[r²SCAN] intermetallic Co3Pt5 (Cmmm), spins alternating (100) planes (remark: doubtful: the reference from which the result counts may be unsound): energy relative to the ferromagnetically initialized state = -18.75 meV per Co atom
[AM05] Ba2SrCaP2O (Cmme): formation energy per atom = -1.7 eV/atom
[PET-OMAD-S (machine-learned potential)] indium aluminum nitride (InAl4N5) (Imm2): softest optical mode frequency at q = 0 (negative if unstable) = 117.9 cm-1
[LDA] intermetallic MnCd2 (P4/mmm) (remark: not the ground state): volume = 20 Å^3/atom